Simulation summary

Crystal & Space group & Case & Method & Remark & Average nearest-neighbor distance at the 18-coordinate dopant site [Å] \\
\hline
YB4 & P4/mbm & Bi substituting for Y, 1 in 8 & PBEsol & doubtful: the result may have an error that comes from the set-up or the analysis & 2.920 \\